DFT results

compound & space group & system & functional & remark & result \\
\hline
α-cristobalite SiO2(101) with a single-silanol density of 4.9 nm⁻² & - & band of the bend of CH bonded to two C and Ru (mixed with the C-C stretch of CH bonded to two C and Ru; the highest in wavenumber of 6 such; 2 modes per cell) at the reacting site after the step O-H* + RuCpEt(CO)2 → O-Ru(C5H5)(CO)2* + C2H6, lateral cell size 1.6 nm² & PBEsol & not checked against measurements; the product may have lower forms & infrared intensity (per cell, field normal to the surface) 7.2 km/mol \\
Al/Ru-terminated RuAl(110): AlH2(N(CH3)3)* -> AlH2* + N(CH3)3* & - & - & r²SCAN+rVV10//rev-vdW-DF2 & this method puts whole depositions too far uphill; the slab's lower magnetic state isn't used & reaction energy (each species adsorbed separately) 0.61 eV \\
adsorbed Ti(CH2)(CH3) on Si/Ti-terminated Ti5Si3(0001) & - & - & RPBE//rev-vdW-DF2 & the same calculation in rev-vdW-DF2 missed its lab check; the program warned about an electronic state; some starts fell apart, so it may be short-lived & formation energy (against Ti(s), CH4(g) and H2(g)) 0.98 eV \\
CuInP2S6-type monolayer of CuBiP2S6 in its polar form & - & dipole pointing up, out-of-plane field D/ε0, positive pointing up, clamped ions & r²SCAN+rVV10 & not checked against measurements & out-of-plane electronic polarizability per area over ε0 (slope of the potential step against the field) 5.21 Å \\
Ti2AlC & P63/mmc & interstitial P, under 1 bar each of PH3 and H2, if no compound forms & RPBE on rescaled r²SCAN geometries & not checked against measurements; beyond the dilute limit, so only a formal value & log10 of the solubility in P atoms per host atom (100 °C) 2.6; log10 of the solubility in P atoms per host atom (400 °C) 1.7; log10 of the solubility in P atoms per host atom (800 °C) 1.5 \\
cubic indium oxide & - & Se substitutional on O (Se(O)), charge state +4, off-site Se (interstitial–vacancy-like), free-carrier scattering neglected, defect concentration 1×10²⁰ cm⁻³ & HSE06 (partly with r²SCAN force constants) + T-matrix and Boltzmann transport & the same calculation in r2SCAN missed its lab check on dopants that give free carriers; the defect's scattering is probably a little low & mean phonon-defect scattering rate (0.5 THz) 0.67 ns⁻¹; mean phonon-defect scattering rate (1 THz) 16 ns⁻¹; mean phonon-defect scattering rate (1.5 THz) 210 ns⁻¹; mean phonon-defect scattering rate (2 THz) 270 ns⁻¹; mean phonon-defect scattering rate (3 THz) 210 ns⁻¹; mean phonon-defect scattering rate (4 THz) 200 ns⁻¹ \\
hydroxylated h-La2O3(0001) with 10.0 OH nm⁻² & - & surface O atom (bonded to 2 La, and to Al of the adsorbate; 0.1 Å below the adsorbate-free surface's top heavy atom; one of 2 alike) beside the adsorbed product of the step O-H* + O-AlMeCl* → (O)2AlCl* + CH4 (earlier: AlMe2Cl monomer binds at O-H and loses Me as CH4), at a coverage of 0.83/nm² & PBEsol ΔSCF on r²SCAN+rVV10 geometries & its lab check passed, but had no case like this; one of several forms of this termination; the surface is metastable, as it has a lower form; the substrate's O line converged slowly; the product may have lower forms; a little less sure, as it converged slowly & core-level O 1s binding-energy shift (relative to the substrate's own line) 0.35 eV \\
La2Si2O7 with an amorphous structure & - & one Ne atom, at one cell's bottleneck, in a ring of 3 La, 2 Si and 5 O atoms, centred 1.39 Å from the nearest atom of the undisturbed glass, closest contact Ne to O 2.40 Å & rev-vdW-DF2 on r²SCAN+rVV10 geometries & not checked against measurements; a learned potential made the glass; bonds of the glass change; the energy may include a settling of the glass; the top is approximate, as no saddle converged & barrier to permeation (highest point of the easiest path through the glass, relative to the free gas) 1.69 eV; barrier to diffusion (highest point of the easiest path through the glass, relative to the lowest site) 1.50 eV \\